Calculated properties

bare rutile TiO2(110), Cl atom (bonded to Ti of the surface) of reacted SiMe3Cl (split into C3H9Si (on O) and Cl (on Ti)), coverage 0.87 per nm² by r2SCAN+rVV10 (remark: other products may be lower) → bond length Cl-Ti (to the surface) 2.24 Å, height above the adsorbate-free surface's top heavy atom 1.2 Å